DFT results

GeIr (No. 62), (100) face, 8.3 Å thick
functional: SOGGA
work function Φ: 4.81 eV

Ag5La4Pd2 (No. 10), (001) face, 8.9 Å thick
functional: r2SCAN+SOC
work function Φ: 3.71 eV

Au6Ca2Sb, (10-10)-oriented film, slab thickness of about 11 Å, surface indexed in the ordered cell
functional: HSE12s
work function Φ: 3.73 eV

C2TaW (No. 187), (11-20) face, 7.4 Å thick
functional: PBEsol
work function Φ: 4.42 eV